First-principles data

We ran r2SCAN + Kubo-Greenwood on PBEsol geometries on randomly placed Hf atoms on Rh sites in Rh (Fm-3m) (12.0 per 100 lattice sites, atoms at rest, averaged over directions) and found that its residual resistivity ρ0 is 39.3 micro-ohm cm and its ratio of residual resistivity ρ0 to defect content is 3.3 μΩ cm per % of sites. We ran PBEsol + Kubo-Greenwood on random substitution of silicon by cobalt in cubic CoSi2 (No. 225) (Mott two-current model, 12.1 in every 100 lattice sites, equivalent to 18% of Si sites, spins initialized ferromagnetically, lattice vibrations neglected, direction-averaged) (remark: spin mixing could raise it) and found that its residual resistivity ρ0 is 175 micro-ohm cm and its ratio of residual resistivity ρ0 to defect content is 14 μΩ cm per % of sites.